Computed values

regular Si atom (as a self-trapping site) near the interface of Si4O5N2 on Si(001), 0.6 Å into the amorphous Si4O5N2 from interface 1, at a site bonded to 1 N + 3 O, Fermi level at the VBM of Si
functional: HISS
remark: one site in one model; not checked against measurements
formation energy from the neutral site as built (charge 0): 0.00 eV